Computed values

## yttrium- and titanium-doped Pca2_1 HfO2 with the two dopants on 6.25% and 3.12% of the cation sites respectively and 1.56% of the O sites vacant for charge compensation, zero external stress, random alloy modelled by one Hf29Y2TiO63 SQS
HSE06 hybrid DFT results
remark: not checked against measurements
tr(ε_∞)/3: 4.39